First-principles data

crystal & space group & method & La 5d orbital occupancy per atom & centroid of the occupied La 5d PDOS (E_F = 0) [eV] & La 4f orbital occupancy per atom & centroid of the occupied La 4f PDOS (E_F = 0) [eV] & Al 3p orbital occupancy per atom & centroid of the occupied Al 3p PDOS (E_F = 0) [eV] \\
\hline
Ca3LaAl8 & P3m1 & DFT (r2SCAN) & 2.6 & -2.02 & 0.2 & -1.29 & 2.4 & -2.84 \\